First-principles data

- H₂Se on an otherwise clean Cu(111) surface, undissociated, 1.14 molecules/nm²: RPBE minimum Se-Cu distance between adsorbate Se and surface Cu 2.67 Å